compound & symmetry & lab value & method & remark & formation enthalpy [eV per atom] \\
\hline
Ni$_{2}$AuIn$_{3}$ & Cmmm & - & PET-OMat-S (machine-learned potential) & - & -0.18 \\
NiPtS$_{2}$ & P$\bar{3}$m1 & - & LAK & doubtful: it includes the strain energy of another functional's geometry & -0.09 \\
Fe$_{3}$Ag$_{2}$TeO$_{8}$ & P$\bar{1}$ & - & PBE+U & - & -1.29 \\
Hf$_{2}$P$_{3}$I$_{3}$ & Pm & - & r2SCAN+D3(BJ) & - & -0.62 \\
LiBeBi & P4/nmm & - & GGA-PBE & - & -0.04 \\
ZrSnO$_{4}$ & Pnc2 & - & DFT-LDA & doubtful: it includes the strain energy of another functional's geometry & -2.87 \\
RuSi & F$\bar{4}$3m & RuSi (phase not stated): formation enthalpy -84.5 kJ/mol (298 K) & PET-OMAD-S (machine-learned potential) & - & 0.37 \\
CsGeIBr$_{2}$ & P4/mmm & - & r2SCAN meta-GGA & - & -1.23 \\